Computed values

| compound | symmetry | case | theory | remark | result |
|---|---|---|---|---|---|
| B2NAs | P-4m2 | at 5 GPa | ωB97X | - | calculated minimum direct band gap 5.570 eV |
| InSn3 | I4/mmm | - | WC | doubtful | average DOS within approximately ±0.2 eV of the Fermi level 0.439 states/eV per atom |
| BeSiAs2 | Pna21 | - | PBEsol+D3(BJ) | - | calculated minimum direct band gap 1.051 eV |
| MgIn2GeO6 | R-3 | - | r²SCAN | - | orientationally averaged effective hole mass (harmonic average) 1.800 m0 |
| LiThNS | R-3m | - | optPBE-vdW | - | E_f -1.94 eV/atom |
| V3W5 | Im-3m | - | r²SCAN | - | electron-phonon coupling constant λ 0.212; mean free path le of conduction electrons at room temperature 18.14 nm |
| MgCdZn2Te4 | R3m | - | GGA-PBEsol | doubtful | average high-frequency dielectric constant 8.149; zero-frequency electronic refractive index (directional average) 2.855 |
| TiRu2RhAl2 | Cmmm | - | PET-OMat-S (machine-learned potential) | - | lowest optical phonon frequency at Γ (imaginary shown as negative) 133.6 cm^-1 |
| Zr2Sn2PtS10 | P-3m1 | - | DFT-LDA | - | calculated minimum direct band gap 1.132 eV |
| Cd4S3Se | I4/mmm | - | HSE | - | atomic volume 21.0 Å3/atom |
| Al5As4Sb | R3m | - | GGA-PBEsol | - | bulk modulus B 67 GPa |
| BaSrCa2Sb2O | I4mm | -2.4% biaxial strain in the (001) plane | PBEsol0 | - | atomic volume 27.4 Å3/atom |